DFT results

underdense amorphous InGaZnO4 of density 5.24 g/cm³, O atom (bonded to 3 In and 1 Ga; 2.88 Å from the defect) at interstitial H (charge -1; as a hydroxyl; nearest metals Ga at 2.5 Å, In at 2.6 Å, In at 2.9 Å, Ga at 2.9 Å and In at 3.0 Å) by r2SCAN (remark: not checked against measurements; a learned potential made the glass; metals trap two of the electrons, and in HSE06 such forms are almost never as stable as charge +1; includes a lasting rearrangement of the glass; without the cell's charged background, about 0.2 eV higher per unit of positive charge; with the core hole its sign may differ) → initial-state O 1s core-level shift (CLS) from the mean O binding energy in the defect-free film 0.43 eV, change in the atom's initial-state O 1s binding energy on introducing the defect 0.31 eV